We ran r²SCAN on BaMg3TiN4 (#8) and found that its refractive index for light polarized at θ = 6° from z and φ = 180° from x is 2.394, its refractive index for light polarized along the b axis is 2.403 and its refractive index for light polarized at θ = 84° from z and φ = 0° from x is 2.470.

When In2S3 (#44) is calculated with r²SCAN and r²SCAN+rVV10, the na is 2.375, the refractive index for light polarized along the b axis is 2.392 and the refractive index for light polarized along the c axis is 2.339. In experiments on In2S3 (γ, P-3m1), the refractive index is 3.06 (300 K, As-doped).

When Ge4TeSe3 (Pmn21) is calculated with r²SCAN and r²SCAN+rVV10, the na is 6.159, the refractive index for light polarized along the b axis is 5.156 and the refractive index for light polarized along the c axis is 5.032.

We ran r²SCAN on Ba3Ho4O9 (R32) and found that its no is 1.972 and its refractive index for light polarized along the c axis is 2.001.

We ran r²SCAN on Ag3AsSe3 (#161) and found that its no is 3.108 and its refractive index for light polarized along the c axis is 2.732.

When BaB5O7F3 (#36) is calculated with r²SCAN, the na is 1.567, the refractive index for light polarized along the b axis is 1.457 and the refractive index for light polarized along the c axis is 1.546.

When CaBiO3 (#146) is calculated with r²SCAN, the no is 2.241 and the refractive index for light polarized along the c axis is 2.009.

When CaGe4O9 (C2) is calculated with r²SCAN, the refractive index for light polarized at θ = 79° from z and φ = 0° from x is 1.796, the refractive index for light polarized along the b axis is 1.807 and the refractive index for light polarized at θ = 11° from z and φ = 180° from x is 1.826.

When ordered Sn0.25Ge0.5Si0.25 (#122) is calculated with r²SCAN, the no is 4.034 and the refractive index for light polarized along the c axis is 3.997.

When Sr2MgSbAs (#36) is calculated with r²SCAN, the na is 2.843, the refractive index for light polarized along the b axis is 2.792 and the refractive index for light polarized along the c axis is 2.842.

We ran r²SCAN on Ba3CrO6 (Cmc21) and found that its na is 1.968, its refractive index for light polarized along the b axis is 1.892 and its refractive index for light polarized along the c axis is 2.125.

When AsPS3 (#46) is calculated with r²SCAN and r²SCAN+rVV10, the na is 2.543, the refractive index for light polarized along the b axis is 2.065 and the refractive index for light polarized along the c axis is 2.005.

When Hf2TiNi4Sb4 (#121) is calculated with r²SCAN, the no is 4.316 and the refractive index for light polarized along the c axis is 4.245.

We ran r²SCAN on TlCd(NO2)3 (#146) and found that its no is 1.812 and its refractive index for light polarized along the c axis is 1.817.

When ordered In0.25Al0.75Te (#186) is calculated with r²SCAN and r²SCAN+rVV10, the no is 2.821 and the refractive index for light polarized along the c axis is 2.500.

We ran r²SCAN on BaSrNF (#160) and found that its no is 2.304 and its refractive index for light polarized along the c axis is 1.970.

We ran r²SCAN on Hf3O3N2 (#8) and found that its refractive index for light polarized at θ = 86° from z and φ = 180° from x is 2.131, its refractive index for light polarized at θ = 4° from z and φ = 0° from x is 2.248 and its refractive index for light polarized along the b axis is 2.351.

When AgAlGeTe4 (#82) is calculated with r²SCAN, the no is 3.177 and the refractive index for light polarized along the c axis is 3.220.

When CuGaSnSe4 (#82) is calculated with r²SCAN and r²SCAN+rVV10, the no is 3.016 and the refractive index for light polarized along the c axis is 3.062.

When Ca2InGaO5 (#36) is calculated with r²SCAN, the na is 1.955, the refractive index for light polarized along the b axis is 1.920 and the refractive index for light polarized along the c axis is 1.914.

We ran r²SCAN on CaMg2WN4 (#31) and found that its na is 2.163, its refractive index for light polarized along the b axis is 2.123 and its refractive index for light polarized along the c axis is 2.178.

When Mg2CdZn2Se5 (#44) is calculated with r²SCAN, the na is 2.343, the refractive index for light polarized along the b axis is 2.318 and the refractive index for light polarized along the c axis is 2.328.

We ran r²SCAN on LaYCu2O2Se2 (#99) and found that its no is 2.740 and its refractive index for light polarized along the c axis is 2.525.

When Al2Sn2S5 (#33) is calculated with r²SCAN, the na is 2.548, the refractive index for light polarized along the b axis is 2.574 and the refractive index for light polarized along the c axis is 2.702.